Computed values

diamond cubic Si (Fd-3m), Au on Si's site next to Se on Si's site, charge +2, spin 1/2, about Cs symmetry, nucleus: Se with 3 Si at 2.43 Å and 1 Au at 2.71 Å, part of the defect, 4.18 Å from the atom with the most spin / DD-PBE0 on HSE06 geometries / spin-up minus spin-down electron count in the atom's Voronoi cell 0.009 electrons
rutile stannic oxide (P4_2/mnm), In–In defect pair (In_{Sn}–In_{Sn}), charge 0, spin 1, about Cs symmetry, nucleus: Sn with 6 O at 2.01 to 2.13 Å, 2.13 Å from the atom with the most spin / PBEsol on HSE06 geometries (remark: not a gapped ground state in this method) / spin-up minus spin-down electron count in the atom's Voronoi cell -0.007 electrons
α-aluminum oxide (R-3c), H–Y defect pair (H_{i}–Y_{Al}), charge 0, spin 1/2, about C1 symmetry, nucleus: Y with 6 O at 2.06 to 2.29 Å, part of the defect, 2.78 Å from the atom with the most spin / HSE06 (remark: this charge is never the stable one) / spin-up minus spin-down electron count in the atom's Voronoi cell -0.002 electrons / integrated p spin density inside the atomic PAW sphere -0.002 electrons / integrated d spin density inside the atomic PAW sphere -0.003 electrons / f-projected spin magnetization within the atom's PAW sphere -0.001 electrons
polar orthorhombic hafnia (Pca2_1), Ti–Sc defect pair (Ti_{Hf}–Sc_{Hf}), charge 0, spin 1/2, about C1 symmetry, nucleus: Hf with 7 O at 2.03 to 2.26 Å, 4.65 Å from the atom with the most spin / r2SCAN on HSE06 geometries (remark: a lower, rearranged state exists; the electron may be partly the host's own) / spin-up minus spin-down electron count in the atom's Voronoi cell 0.001 electrons
4H-SiC (P63mc), Pd on Si's site, 4H polytype, charge -1, spin 3/2, on the hexagonal site of Si, about C3v symmetry, nucleus: Si with 4 C at 1.83 to 1.90 Å, 3.09 Å from the atom with the most spin, mean of 6 alike / PBEsol on HSE06 geometries / spin-up minus spin-down electron count in the atom's Voronoi cell 0.029 electrons
wurtzite gallium(III) nitride (P6_3mc), Mn–Cd defect pair (Mn_{Ga}–Cd_{Ga}), charge 0, spin 3/2, about Cs symmetry, nucleus: Mn with 4 N at 1.79 to 1.94 Å, part of the defect and with the most spin / r2SCAN on HSE06 geometries / spin-up minus spin-down electron count in the atom's Voronoi cell 2.893 electrons
zinc blende indium(III) phosphide (F-43m), Ga at the P position (Ga_{P}), charge +3, spin 1/2, about Cs symmetry, nucleus: P with 4 In at 2.54 to 2.56 Å, 7.23 Å from the atom with the most spin, mean of 2 alike / PBEsol on HSE06 geometries (remark: this charge is never the stable one) / spin-up minus spin-down electron count in the atom's Voronoi cell 0.018 electrons
monoclinic ZrO2 (P21/c), Nb on Zr's site next to Sr on Zr's site, charge -2, spin 1/2, about C1 symmetry, nucleus: Zr with 7 O at 1.99 to 2.31 Å, 3.92 Å from the atom with the most spin / r2SCAN on HSE06 geometries / spin-up minus spin-down electron count in the atom's Voronoi cell 0.028 electrons